With HSE06 at r2SCAN's lattice, we obtain for a Si self-interstitial in β-Si3N4 (charge +1, S6 symmetry, atom: the defect's Si, with 6 N and 6 Si as neighbours) a single-atom (Einstein) wavenumber (stiffest axis, with all other atoms held) of 217 cm-1.
With r2SCAN meta-GGA, we obtain for a C interstitial defect in c-Si (charge +1, C2v symmetry, atom: the defect's C, with 3 Si as neighbours) a single-atom (Einstein) wavenumber (stiffest axis, with all other atoms held) of 777 cm-1, a single-atom (Einstein) wavenumber (middle axis, with all other atoms held) of 762 cm-1 and a single-atom (Einstein) wavenumber (softest axis, with all other atoms held) of 295 cm-1.
Calculations on the complex formed by a substitutional N impurity at the C site and a C vacancy in 4H-SiC (4H polytype, charge -1, Cs symmetry, atom: the defect's N, with 3 Si as neighbours) with HSE06 at r2SCAN's lattice yield a single-atom (Einstein) wavenumber (stiffest axis, with all other atoms held) of 726 cm-1.